DFT results

Task: estimate the r²SCAN result for Bi1 Ga1 O6 Te1 [#149].
Answer: compression modulus 151 GPa

Q: What does r2SCAN+rVV10 give for a stannite CuZn2InS4(101) slab?
A: The γ_surf is 0.8 J m-2.

Q: What does DD-r2SCANH with spin-orbit coupling give for Bi1 O4 Zr1 [#2]?
A: The theoretical band gap is 2.7 eV.

Task: estimate the r²SCAN result for an Al1 O5 Ti2(023) slab [#63].
Answer: workfunction 3.6 eV

Task: estimate the Boltzmann equation in the hybrid HSE06 result for layered hexagonal MgMoN2 (temperature: 300).
Answer: average lattice thermal conductivity at 300 K from the Boltzmann transport equation (HSE06) 59.63 W/(m·K), HSE06 Boltzmann-transport lattice thermal conductivity κ_l along the poorest-conducting direction at 300 K 31.78 W/(m·K), HSE06 Boltzmann-transport lattice thermal conductivity anisotropy (highest/lowest direction) at 300 K 2.31, avg. phonon linewidth/frequency (300 K, BTE, HSE06) 0.44 % and proportion of lattice thermal conductivity due to interband phonon tunnelling at 300 K (Boltzmann transport, HSE06) 0.25 %

Q: What does r2SCAN+rVV10 give for an Ac1 O4 V1(110) slab [#14]?
A: The IP is 7.2 eV.

Q: What does r²SCAN give for Mg1 S3 Sc2 [#139]?
A: The enthalpy of formation is -1.9 eV per atom.

Q: What does r²SCAN give for Br1 Gd1 Mo1 O4 [#2]?
A: The density is 5.21 g/cm3, the ΔE vs. competing phases is -23 meV/atom and the atomisation energy per atom is 5.81 eV per atom.